DFT results

* InGa2 (Imma): r²SCAN (remark: elastically unstable) ρ 6.66 g cm⁻³
* Zn$_2$RuMgY$_4$ (R-3m): r²SCAN ε$_2$ at 3 eV excluding the intraband (Drude) term 11, ε$_2$ at 5 eV excluding the intraband (Drude) term 6.5
* AlNb$_4$Ti$_4$ (Fmmm): r²SCAN first-neighbor distance r(Ti–Ti) 2.76 Å, first-neighbor distance r(Nb–Nb) 2.78 Å, Ti–Nb nearest-neighbor distance 2.82 Å, Ti–Al nearest-neighbor distance 2.83 Å
* columbite-type V$_2$CdO$_6$: r²SCAN V$_{zz}$(Cd) -4.28 ×10²¹ V/m², Cd quadrupolar asymmetry parameter η$_Q$ 0.62, V$_{zz}$(V) 4.67 ×10²¹ V/m², V quadrupolar asymmetry parameter η$_Q$ 0.38, abs(C$_Q$) for V 5.87 MHz, highest-frequency V NQR line 1.24 MHz
* CrYb$_2$Na$_3$O$_6$ (C2/m): r2SCAN+U number of 2p electrons per oxygen atom in filled states 5.1, band center ε_2p − E$_{VBM}$ of occupied O states -2.53 eV
* CaAg2Au4Sn (R-3m): r²SCAN worst-axis ρ$_{0λ}$ 17.1 ×10⁻¹⁶ Ω m²
* Mn$_2$PbTl$_3$Cl$_9$ (P-3m1): r2SCAN+U+rVV10 shifted to the HSE06 gap n(0) 1.97, high-frequency relative permittivity 3.88, n(589 nm) 2.03, birefringence in the long-wavelength limit 0.027, birefringence Δn at 589 nm 0.030, Abbe number 23
* brownmillerite-type In$_2$Sr$_2$O$_5$: r²SCAN hole effective mass along [001] 0.41 mₑ, m$_h$* along b 0.67 mₑ
* TaPb$_2$TlO$_6$ (C2/m): r²SCAN electron effective mass at 7° from the normal to the bc plane 0.27 mₑ, conduction-band effective mass along b 0.36 mₑ, effective electron mass at 7° to the c direction 0.45 mₑ
* Y4GeS3 (R-3m): r²SCAN single-crystal elastic constant C11 150 GPa, single-crystal elastic constant C12 47.3 GPa, single-crystal elastic constant C13 57.5 GPa, single-crystal elastic constant C33 137 GPa, single-crystal elastic constant C44 70.2 GPa, single-crystal elastic constant C14 -21.3 GPa
* Ga$_3$PdCa (I4mm): r²SCAN volume per atom 19.2 Å^3/atom
* angelellite (Fe$_4$O$_{11}$As$_2$): r2SCAN+U single-crystal elastic constant C24 5.3 GPa, single-crystal elastic constant C25 -0.7 GPa, single-crystal elastic constant C26 -2.7 GPa, single-crystal elastic constant C34 22.4 GPa, single-crystal elastic constant C35 6.3 GPa, single-crystal elastic constant C36 9.5 GPa
* NdV2O6(IO3) (Pbcm): r²SCAN average electron effective mass 5.00 mₑ
* Hf$_2$AcLiN$_4$ (Cmcm): HSE06 calculated band gap 0.92 eV
* GaSrK$_2$Br$_5$ (Cmc2$_1$): r2SCAN+rVV10 abs(C$_Q$) for Ga 15.5 MHz, highest-frequency Ga NQR line 7.83 MHz
* TcRbO$_3$ (P-1): HSE06 magnitude of the largest Tc magnetic moment within atomic spheres 0.46 Bohr magnetons, magnitude of the largest O magnetic moment within atomic spheres 0.13 Bohr magnetons
* Co$_2$Y$_5$Sb (Fmmm): r²SCAN average Bader volume of Y 19.6 Å^3, average Bader volume of Co 28.8 Å^3, average Bader volume of Sb 42.6 Å^3
* Na3La2HoSe6 (C2/m): r2SCAN+rVV10 average electron effective mass 0.59 mₑ
* CuPd$_6$Co$_2$ (Fmmm): r²SCAN modulus of rigidity 58.7 GPa, Young's modulus E 158 GPa, lateral contraction ratio ν 0.35, ρ 10.9 g cm⁻³, bulk modulus B 174 GPa, elastic anisotropy (universal index) 1.6
* C$_7$H$_7$N$_3$O$_2$ (Pc): HSE06 calculated smallest direct band-gap energy E$_g$,dir 2.14 eV, calculated E$_{gap}$ with SO coupling 2.14 eV
* VTiB$_3$ (Cmcm): r²SCAN Drude plasma energy ħΩ_p 3.22 eV, √⟨v_F²⟩ 4.81 ×10⁵ m/s, bulk resistivity × electron mean free path 24.5 ×10⁻¹⁶ Ω m², lowest free-carrier plasma energy 3.05 eV, largest principal value of ω$_p$ 3.41 eV, product of resistivity and electron mean free path along the most favourable axis 21.1 ×10⁻¹⁶ Ω m²
* AlInPd$_2$Ni$_2$Zr$_2$ (P-4m2): r²SCAN abs(C$_Q$) for Pd 23.9 MHz, highest-frequency Pd NQR line 7.17 MHz, V$_{zz}$(In) 0.27 ×10²¹ V/m², In quadrupolar asymmetry parameter η$_Q$ 0.00, abs(C$_Q$) for In 5.03 MHz, highest-frequency In NQR line 0.838 MHz
* Ti2CuZn (P4/mmm): r²SCAN abs. cross section per particle volume (small sphere in water, 400–700 nm) 18 μm²/μm³, abs. cross section per particle volume (small sphere in water, 700–1350 nm) 5.4 μm²/μm³
* SnRhAuSe$_3$ (Cmcm): HSE06 calculated band gap 0.00 eV